Simulation summary

Y₃Pd₂Al in P4/mmm was studied in r²SCAN, where its density of states within about 0.2 eV of the Fermi energy equals 0.553 states/eV per atom, its Drude plasma energy ħω_p averaged over directions equals 4.689 eV, its intraband plasma frequency ωp (E ∥ ab) equals 4.886 eV, its c-axis Drude plasma frequency equals 4.269 eV, its direction-averaged ρλ equals 13.49 10⁻¹⁶ Ω m² and its ρλ figure of merit for basal-plane transport equals 12.34 10⁻¹⁶ Ω m².
CaPtMnSi₂ in I4̄m2 was studied in optB88-vdW+SOC, where its density of states within about 0.2 eV of the Fermi energy equals 0.796 states/eV per atom, its largest on-site spin moment equals 2.454 Bohr magnetons and its maximum magnitude of the site-projected orbital moment equals 0.014 Bohr magnetons.